First-principles data

formula  symmetry  method  remark  net magnetic moment μ [μ_B/atom]
Zr$_3$MoSi$_4$O$_{16}$  Pmm2  r²SCAN  the magnetic order is undecided  0.08
indium tantalum sulfide (In$_2$Ta$_3$S$_6$)  P$\bar{6}$2m  r²SCAN  -  0.00
gallium aluminum arsenide (GaAl$_3$As$_4$)  P$\bar{4}$3m  r2SCAN+rVV10  -  0.00
magnesium gallium nitride (Mg$_3$Ga$_3$N$_5$)  P2/m  HSE06  -  0.00
Y2ZnSbBr  R-3m  r²SCAN  the magnetic order is undecided  0.05
lithium tin telluride (LiSn$_2$Te$_3$)  Immm  r2SCAN+rVV10  -  0.00
rubidium barium oxide (Rb$_2$BaO$_2$)  P$\bar{3}$m1  r²SCAN  -  0.00
titanium molybdenum nitride (Ti$_6$Mo$_2$N$_9$)  Imm2  r²SCAN  the magnetic order is undecided  0.00
La$_2$FePd$_6$ intermetallic  Fm$\bar{3}$m  r²SCAN  -  0.00
SrCa$_4$O$_4$(O$_2$)  I4/mmm  r²SCAN  -  0.00
LiZr3Rh2N  Fd-3m  r²SCAN  -  0.00
copper scandium oxide (CuSc$_5$O$_8$)  C2  HSE06  -  0.00
TiCoGe  F-43m  r²SCAN  the magnetic order is undecided  0.33
Ta2O5  P63/mmc  HSE06  -  0.00
magnesium scandium hafnium nitride (Mg$_4$ScHf$_3$N$_8$)  P$\bar{4}$m2  r²SCAN  -  0.00
ScTiPd$_2$ intermetallic  Fm$\bar{3}$m  r²SCAN  -  0.00
sodium bismuth oxide (Na$_6$Bi$_2$O)  C2/m  r2SCAN+rVV10  -  0.00
calcium nitride (Ca$_3$N$_2$)  P$\bar{3}$m1  r²SCAN  -  0.00
cadmium iodide (Cd$_3$I$_5$)  P3m1  r2SCAN+rVV10  -  0.00
Ni$_6$TeO$_8$  Fm$\bar{3}$m  r2SCAN+U  -  0.00
ruthenium zinc silicide (Ru$_2$ZnSi)  Fm$\bar{3}$m  r²SCAN  -  0.00
Zr$_2$ZnGa$_5$ intermetallic  I4/mmm  r²SCAN  -  0.00
barium vanadium oxide (BaV$_2$O$_6$)  C222  r²SCAN  -  0.00
Be3SeS2  Pmn21  HSE06  -  0.00